Computed values

A neutral vacancy on the Sc sublattice (V(Sc)) in Pd2Sc7Te2 in Imm2 was studied in r2SCAN, where its change in net magnetic moment per vacancy equals 0.00 Bohr magnetons.
Within r2SCAN, the (001) facet of vanadium antimonate (VSbO4) in Pnna is found to have an ionization potential (IP) of 6.96 eV.
In3N4Y in Cm was studied in r2SCAN, where its rigidity modulus equals 45 GPa and its Young's modulus E equals 121 GPa.
The (0001) surface of β-As2Te3 in R-3m (against: water) was studied in HSE06, as a correction to r2SCAN+rVV10, where its ionization potential from the HSE06 hybrid functional equals 4.44 eV and its electron affinity (EA) from the HSE06 hybrid functional equals 4.16 eV.
Within r2SCAN, TaV3C in C2/m is found to have a density of 8.88 g cm⁻³, a decomposition energy ΔEd (compound minus competing phases) of 115 meV per atom, an atomization energy per atom of 6.21 eV atom⁻¹ and a density of states at the Fermi level of 0.73 per eV per atom.
Mg4STe3 in Pmm2 was studied in DD-RSH-CAM with spin-orbit coupling, where its calculated bandgap difference (lowest direct − fundamental, DD-RSH-CAM) equals 0.00 eV.
Within HSEsol, Cd3MgTe4 in P-43m is found to have a formation energy per atom of -0.66 eV atom⁻¹.
F8Ge3 in P2_1/c was studied in r2SCAN, where its ion-clamped dielectric constant (r²SCAN) equals 2.75.
Cu24FeS32Sn4W3 in I-42m was studied in r2SCAN, where its density equals 5.05 g cm⁻³, its decomposition energy ΔEd (compound minus competing phases) equals 41 meV per atom, its atomization energy per atom equals 4.02 eV atom⁻¹ and its density of states at the Fermi level equals 0.21 per eV per atom.
Within r2SCAN+rVV10, rubidium germanium iodide (RbGeI3) in Pm-3m is found to have a total magnetic moment per atom of 0.00 μB per atom.
AlH2Sc2(0001) in P-3m1 was studied in r2SCAN, where its surface energy σ equals 1.05 J m-2.
C4IrSc3 in C2/m was studied in r2SCAN, where its rigidity modulus equals 132 GPa and its Young's modulus E equals 326 GPa.
Within r2SCAN+rVV10, Ag5Cd3 in Cmmm is found to have a total magnetic moment per atom of 0.00 μB per atom.
TaTi4V(001) in C2/m was studied in r2SCAN, where its workfunction equals 3.65 eV.
The (10-12) surface of Cu2ZrSn in P63/mmc was studied in r2SCAN, where its workfunction equals 4.03 eV.
Within r2SCAN, Cs3Eu4Mo8O32Yb in P1 is found to have a density of 5.32 g cm⁻³, a decomposition energy ΔEd (compound minus competing phases) of 11 meV per atom, an atomization energy per atom of 5.66 eV atom⁻¹ and a density of states at the Fermi level of 0.52 per eV per atom.
Within r2SCAN+rVV10, against HSE06's band edges, Ge-site Ga (Ga(Ge)) in Ge4Se6Si in Cc is found to have a depth ΔE of the deepest defect level from the closer of Ec and Ev of 0.62 eV, a donor transition level below the conduction band minimum of 1.07 eV, an energy of the defect's acceptor level (E_VBM = 0) of 0.62 eV, a classical capture barrier height in the configuration coordinate diagram of 0.11 eV and an acceptor-related emission peak energy of 0.55 eV.
FeLaO6Te(2-1-12) in P312 was studied in r2SCAN, where its surface energy σ equals 1.07 J m-2.
The (107) surface of Hf2Ag in I4/mmm was studied in r2SCAN, where its surface energy σ equals 1.81 J m-2.
Within PBEsol, the (010) surface of MgNiIn in Fddd (no spin) is found to have a workfunction of 3.81 eV.
Ca2Mn3O20Ra7V2 in R-3m was studied in r2SCAN+U, where its total magnetic moment per atom equals 0.00 μB per atom.
A neutral vacancy on the O sublattice (V(O)) in lutetium hafnate (Lu2Hf2O7) in C2/m was studied in r2SCAN, where its change in net magnetic moment per vacancy equals 0.00 Bohr magnetons.
Within r2SCAN, AlCo4Fe in C2/m is found to have a root-mean-square band velocity at EF of 4.27 10⁵ m/s, an unscreened plasma frequency along a of 5.76 eV, a ħω_p,b of 5.69 eV and an ωp (E ∥ c) of 5.90 eV.
NbO32W7Zn16 in C2 was studied in r2SCAN+U, where its density equals 6.54 g cm⁻³, its decomposition energy ΔEd (compound minus competing phases) equals 145 meV per atom and its density of states at the Fermi level equals 0.15 per eV per atom.
Within PBEsol, Cr3N in P6322 is found to have a B0 of 294 GPa.
Within PBEsol, the (001) surface of Sc2FeSi2 in C2/m (no spin) is found to have a workfunction of 3.59 eV.
Within the study of a defect (r2SCAN, against HSE06's band edges), a Fe interstitial (Fe(i)) in orthorhombic O5TiY2 in Pnma is found to have a defect formation energy (DFE) with EF at the center of the band gap, under defect-favoring growth conditions of 1.62 eV and a midgap interstitial formation energy E_form relative to the elemental phase of 1.62 eV.
Within r2SCAN, γ-lithium metaborate(110) is found to have a depth of the conduction band minimum below the vacuum level in semilocal DFT of -0.76 eV and an ionization potential (semilocal DFT) of 7.36 eV.
AgCuGeHgS4(001) in I-4 was studied in r2SCAN+rVV10 (remark: may be polar), where its surface energy σ equals 1.08 J m-2.
Within r2SCAN, Ca23Hf4MoO32 in Cmmm is found to have a cell volume per atom of 14.3 A^3/atom.
Pt8Ti in I4/mmm was studied in r2SCAN+rVV10, where its elongation of the Wulff shape equals 1.08, its Wulff shape flatness equals 1, its relative area of the most exposed facet family in the Wulff construction equals 47 %, its average surface energy γ_avg of the Wulff particle equals 2.36 J m-2, its formation energy ΔEf for a 5 nm crystallite equals -0.208 eV atom⁻¹ and its sphericity of the Wulff shape equals 0.95.
Within PET-MAD, by classical dynamics at 300 K, Sr2LaSbO6 in P21/c (temperature: 1600) is found to have an αL(300 K) from MD with a universal MLIP of 10.4 ppm/K.